First-principles data

crystal & case & theory & remark & quadrupole coupling C_Q of ¹⁷O [MHz] & field-gradient asymmetry η \\
\hline
In2O3 in the amorphous phase & O atom (bonded to 4 In at 2.08 to 2.36 Å), defect-free, quenched sample 5 & r2SCAN meta-GGA & such values missed their lab check; a learned potential made the glass & -3.36 & 0.30 \\